Calculated properties

Task: estimate the PET-OMAD-S (machine-learned potential) result for Ge3Si (space group P-6m2) (+2% uniaxial strain along [0001], other dimensions held) (remark: without LO-TO splitting).
Answer: highest Γ-point phonon frequency 425 cm-1

Task: estimate the LAK result for Na4RuO4 (space group I4/m, No. 87).
Answer: calculated energy band gap 0.55 eV

Q: What does PBEsol give for WTi4C5 (space group R-3m, No. 166) (under biaxial strain of -2.25% in the (0001) plane)?
A: The lattice parameter a is 2.970 Å, the c lattice constant is 37.91 Å, the mass per unit volume is 7.488 g cm⁻³, the mean NN distance is 2.124 Å, the shortest W–neighbor distance in the first coordination shell is 2.142 Å and the longest W–neighbour distance in the first coordination sphere is 2.142 Å.

Task: estimate the SCAN result for cadmoselite (cadmium selenide).
Answer: calculated minimum vertical band gap 0.990 eV
In the lab, CdSe (P63mc) shows a band gap of 1.74 eV (α, 298 K).